DFT results

| crystal | space group | system | functional | remark | magnetic moment [μB per atom] |
|---|---|---|---|---|---|
| MnCo3Pd | Imm2 | - | r²SCAN-L | - | 1.49 |
| Au4CoSn2S7 | C2 | - | WC | not the ground state | 0.21 |
| Ti2Ag | Cmmm | - | DFT (LDA) | - | 0.00 |
| MnC18N5H16O4 | P-1 | +4.5% uniaxial strain along [001] | LDA+U | - | 0.09 |
| Ta3Nb4Fe | P4/mmm | spins alternating (100) planes | DFT (r2SCAN) | - | 0.00 |
| MnFe2CoNi | Fmm2 | -1% uniaxial strain along [010] | vdW-DF2 | - | 1.36 |
| Sr2RuAlSe6 | Fm-3m | - | HSE12s | - | 0.23 |
| BaCrF6 | Fm-3m | spins 120° spiral | hybrid DFT (HSE06) | - | 0.00 |
| Hf3Pt2FeAl3 | P-62m | - | r²SCAN+SOC | - | 0.13 |
| HfTiMoCo | P4mm | - | TASK | doubtful | 0.12 |
| Co2RuNiCu3 | Fmm2 | I4mm order with 0% unlike pairs | DFT (r2SCAN) | - | 0.58 |
| CsMnCl3 | Pm-3m | -3% biaxial strain in the (001) plane | DFT-PBEsol | - | 0.00 |
| VSn2Pt2S10 | P-3m1 | on the lattice of VSn2Pt2Se10 | r²SCAN+D3(BJ) | - | 0.07 |
| Cu4O3 | I41/amd | -1.5% uniaxial strain along [100] | DFT (r2SCAN) | - | 0.28 |
| Fe5CoSi2 | P-4m2 | - | AM05 | - | 1.17 |
| Mg2ScNi9 | R-3m | +2% biaxial strain in the (0001) plane | DFT-PBEsol | - | 0.15 |
| URu2Si2 | I4/mmm | - | DFT (r2SCAN) | not the ground state | 0.00 |
| Pt3Ni | P4/mmm | - | DFT-PBEsol | - | 0.38 |
| MnCo5Tl6 | Cmmm | +2% biaxial strain in the (001) plane, other dimensions held | DFT-PBEsol | - | 0.67 |
| NiWO4 | P2/c | - | LDA+U | - | 0.33 |
| VO2 | P21/c | - | revTPSS | - | 0.33 |
| Mn3Al5 | Cmmm | - | AM05 | - | 0.00 |
| PdCoSn | P4/nmm | - | DFT-PBEsol | - | 0.29 |
| MgVI4 | C2/m | spins parallel | LMBJ | - | 0.50 |